Computed values

| Formula | Symmetry | Theory | Result | lab value |
|---|---|---|---|---|
| As2F4 | #58 | r2SCAN+D4 | density 3.76 g/cm³; energy above competing phases 175 meV/atom | - |
| PbZrO3 | #161 | r2SCAN+rVV10 | density 8.04 g/cm³; energy above competing phases 27 meV/atom; cohesive energy 6.29 eV/atom | PbZrO3 (Pbam): density 8.3 g/cm³ |
| Cs3InH6 | I4/m | DFT (r2SCAN) | density 4.06 g/cm³; energy above competing phases 18 meV/atom; cohesive energy 2.04 eV/atom | - |
| PtSnTe | #31 | r2SCAN+rVV10 | density 10.20 g/cm³; cohesive energy 4.59 eV/atom; states at Fermi level 0.129 per eV per atom | - |
| Na8La2O4(O2)3 | #160 | DFT (r2SCAN) | density 3.70 g/cm³; energy above competing phases 45 meV/atom; cohesive energy 4.07 eV/atom | - |
| ThGeO4 | I41/amd | DFT (r2SCAN) | density 7.09 g/cm³; energy above competing phases -9 meV/atom; cohesive energy 6.55 eV/atom | density 7.16 g/cm³ (zircon (β), X-ray density) |
| LaCuSi | P63/mmc | DFT (r2SCAN) | density 5.93 g/cm³; cohesive energy 4.83 eV/atom; states at Fermi level 0.29 per eV per atom | - |
| BaTcO3Cl3 | #159 | r2SCAN+rVV10 | density 3.49 g/cm³; energy above competing phases 57 meV/atom; cohesive energy 4.54 eV/atom | - |
| Ba2FeTiO6 | #139 | DFT (r2SCAN) | density 6.19 g/cm³; cohesive energy 5.82 eV/atom | - |
| Ca3PtTl | Pmc21 | DFT (r2SCAN) | density 6.16 g/cm³; energy above competing phases 111 meV/atom; cohesive energy 3.42 eV/atom; states at Fermi level 0.56 per eV per atom | - |
| Rb3NbTe4 | I-43m | r2SCAN+rVV10 | density 4.29 g/cm³; energy above competing phases 42 meV/atom; cohesive energy 3.36 eV/atom | - |
| Ta3Be2 | #127 | DFT (r2SCAN) | density 13.24 g/cm³; energy above competing phases -4 meV/atom; cohesive energy 6.50 eV/atom; states at Fermi level 0.69 per eV per atom | density 13.27 g/cm³ (X-ray density) |